First-principles data

Task: estimate the r2SCAN + spin-orbit coupling result for n-type carriers in rhombohedral cesium lithium scandium chloride Cs2LiScCl6 [#166] (remark: The electrons are so heavy that they may hop rather than move in bands, which the calculation assumes).
Answer: Seebeck coefficient at 600 K (doping 1e+18 per cm³) -794 μV/K, Seebeck coefficient at 600 K (doping 1e+19 per cm³) -595 μV/K, Seebeck coefficient at 600 K (doping 1e+20 per cm³) -396 μV/K and Seebeck coefficient at 600 K (doping 1e+21 per cm³) -195 μV/K

Q: What does r2SCAN give for tetragonal NdAsO<sub>4</sub> [I4<sub>1</sub>/a]?
A: The highest polar longitudinal frequency is 890 cm-1.

Q: What does HSE06 + spin-orbit coupling give for holes in monoclinic Nb<sub>2</sub>Sn<sub>2</sub>O<sub>7</sub> [C2/m]?
A: The Seebeck coefficient at 900 K (doping 1e+18 per cm³) is 653 μV/K, the Seebeck coefficient at 900 K (doping 1e+19 per cm³) is 455 μV/K, the Seebeck coefficient at 900 K (doping 1e+20 per cm³) is 262 μV/K and the Seebeck coefficient at 900 K (doping 1e+21 per cm³) is 103 μV/K.

Q: What does r2SCAN give for anatase TiO<sub>2</sub> [I4<sub>1</sub>/amd]?
A: The compliances at 0 K (S11 + S12) is 3.42 1/TPa, the compliances at 0 K (S13) is -2.46 1/TPa and the compliances at 0 K (S33) is 8.36 1/TPa.

Q: What does r2SCAN+rVV10 give for AuGaSe2 [P42/m] (at 300 K)?
A: The lattice thermal conductivity within one 100 nm grain (a) is 1.3 W/(m K), the lattice thermal conductivity within one 100 nm grain (b) is 1.3 W/(m K) and the lattice thermal conductivity within one 100 nm grain (c) is 2.9 W/(m K).

Task: estimate the r2SCAN+rVV10 result for triclinic Nb<sub>2</sub>CoS<sub>6</sub> [P-1] (T = 300 K).
Answer: cubic forces at classical thermal displacements percent of harmonic 15, four phonon percent of heat carrying phonons scattering 7 and tunnelling percent of conductivity 3

Task: estimate the r2SCAN + spin-orbit coupling result for ScSbSe3 [P21/m] (remark: The undoped crystal's own electrons and holes change the coefficient by 10 μV/K or more up to 10¹⁸ per cm³ at 900 K, and the second set's often at heavier doping and lower temperature too. Those values hang on the gap, and on giving electrons and holes the same relaxation time. r2SCAN usually makes a gap too narrow. HSE06 gives these bands a gap of 1.08 eV).
Answer: undoped carriers of each sign (600 K) 4.2e+16 per cm³ and undoped carriers of each sign (900 K) 9.3e+17 per cm³

Task: estimate the r2SCAN result for monoclinic SeS<sub>2</sub> [C2].
Answer: powder d 10.5 pm/V, largest d with pump and harmonic polarised alike 17.9 pm/V and Miller ratio 0.087 pm/V

Task: estimate the r2SCAN result for Ba3Te4O11 [P-1].
Answer: calculated least direct gap 3.72 eV and calculated band gap with spin-orbit coupling 3.66 eV

Task: estimate the r2SCAN+U result for monoclinic MnOF [C2/m].
Answer: formation energy -2.38 eV per atom

Q: What does r2SCAN+rVV10 give for Tl3PS4 [Pnma]?
A: The rms displacement at 298 K (S, a) is 0.146 Å, the rms displacement at 298 K (S, b) is 0.176 Å and the rms displacement at 298 K (S, c) is 0.154 Å.

Q: What does r2SCAN+U give for monoclinic Ni<sub>2</sub>CaO<sub>4</sub> [P2/c]?
A: The rms displacement at 298 K (O, a) is 0.079 Å, the rms displacement at 298 K (O, b) is 0.075 Å and the rms displacement at 298 K (O, c) is 0.082 Å.

Task: estimate the r2SCAN result for monoclinic Be<sub>2</sub>MgS<sub>3</sub> [Cc].
Answer: refractive indices for light polarised (at θ = 49° from z and φ = 180° from x) 2.130, refractive indices for light polarised (along b) 2.132 and refractive indices for light polarised (at θ = 41° from z and φ = 0° from x) 2.137

Task: estimate the r2SCAN + spin-orbit coupling result for electrons in NbSbO4 [Pnna].
Answer: Seebeck coefficient at 300 K (doping 1e+18 per cm³) -631 μV/K, Seebeck coefficient at 300 K (doping 1e+19 per cm³) -433 μV/K, Seebeck coefficient at 300 K (doping 1e+20 per cm³) -239 μV/K and Seebeck coefficient at 300 K (doping 1e+21 per cm³) -73 μV/K

Task: estimate the r2SCAN+U+rVV10 result for O1-CoO<sub>2</sub> [P-3m1] (T = 300 K).
Answer: lattice thermal conductivity (a) 230 W/(m K), lattice thermal conductivity (b) 230 W/(m K) and lattice thermal conductivity (c) 5.7 W/(m K)

Q: What does r2SCAN + spin-orbit coupling give for holes in monoclinic Ga<sub>2</sub>Si<sub>2</sub>O<sub>7</sub> [P2<sub>1</sub>/c] (remark: The holes are so heavy that they may hop rather than move in bands, which the calculation assumes)?
A: The Seebeck coefficient at 300 K (doping 1e+18 per cm³) is 810 μV/K, the Seebeck coefficient at 300 K (doping 1e+19 per cm³) is 612 μV/K, the Seebeck coefficient at 300 K (doping 1e+20 per cm³) is 413 μV/K and the Seebeck coefficient at 300 K (doping 1e+21 per cm³) is 214 μV/K.

Q: What does HSE06 + spin-orbit coupling give for electrons in tetragonal WZn<sub>2</sub>SrN<sub>4</sub> [I-42m]?
A: The Seebeck coefficient at 600 K (doping 1e+18 per cm³) is -594 μV/K, the Seebeck coefficient at 600 K (doping 1e+19 per cm³) is -398 μV/K, the Seebeck coefficient at 600 K (doping 1e+20 per cm³) is -216 μV/K and the Seebeck coefficient at 600 K (doping 1e+21 per cm³) is -82 μV/K.

Task: estimate the r2SCAN result for cubic NiLaSb [F-43m] (T = 300 K).
Answer: frequency below which heat is carried (50%) 71 cm-1 and frequency below which heat is carried (90%) 147 cm-1

Task: estimate the r2SCAN result for wurtz-stannite MgCu<sub>2</sub>SiSe<sub>4</sub>.
Answer: mean phonon frequency (Cu) 116 cm-1, mean phonon frequency (Mg) 235 cm-1, mean phonon frequency (Si) 354 cm-1 and mean phonon frequency (Se) 156 cm-1

Task: estimate the r2SCAN + spin-orbit coupling result for holes in Tl2HgSnSe4 [I-42m] (remark: The undoped crystal's own electrons and holes change the coefficient by 10 μV/K or more up to 10¹⁹ per cm³ at 900 K, and the second set's often at heavier doping and lower temperature too. Those values hang on the gap, and on giving electrons and holes the same relaxation time. r2SCAN usually makes a gap too narrow. HSE06 gives these bands a gap of 0.91 eV).
Answer: highest power factor over relaxation time (300 K) 3.4 ×10¹⁰ W/(m K² s), highest power factor over relaxation time (600 K) 8.5 ×10¹⁰ W/(m K² s) and highest power factor over relaxation time (900 K) 14 ×10¹⁰ W/(m K² s)

Q: What does r2SCAN+rVV10 give for rhombohedral ordered Ba<sub>0.5</sub>Ca<sub>0.5</sub>S [R-3m]?
A: The mean phonon frequency (Ba) is 95 cm-1, the mean phonon frequency (Ca) is 171 cm-1 and the mean phonon frequency (S) is 197 cm-1.

Q: What does r2SCAN+U give for the O 1s core level of CaV2O5 [Pmmn]?
A: The binding energy from the valence band top is 529.82 eV.

Task: estimate the r2SCAN + spin-orbit coupling result for tetragonal Cd<sub>2</sub>HgMgS<sub>4</sub> [I-42m].
Answer: undoped conductivity over relaxation time (900 K) 0.00029 ×10¹⁸ per Ω m s

Task: estimate the HSE06 + spin-orbit coupling result for holes in triclinic Al<sub>2</sub>ZnTeSe<sub>3</sub> [P1].
Answer: Seebeck coefficient at 300 K (doping 1e+18 per cm³) 536 μV/K, Seebeck coefficient at 300 K (doping 1e+19 per cm³) 345 μV/K, Seebeck coefficient at 300 K (doping 1e+20 per cm³) 189 μV/K and Seebeck coefficient at 300 K (doping 1e+21 per cm³) 64 μV/K